{"formula": "Nb₃Si₂(110)/CaO(100) interface, fit 2", "xc": "r2SCAN+rVV10 with HSE06 band edges", "remark": "this method failed a lab check: a barrier's change between two metals on one substrate", "φBn [eV]": 1.52, "φBp [eV]": 3.79}
{"formula": "interface between La₀.₆Si₀.₄O₁.₂₄N₀.₃₁ and 4H-SiC", "xc": "r2SCAN with hybrid band edges", "remark": "a learned potential made the glass; this method failed a lab check: barrier for electrons", "ΔEc (barrier for electrons) [eV]": 0.925}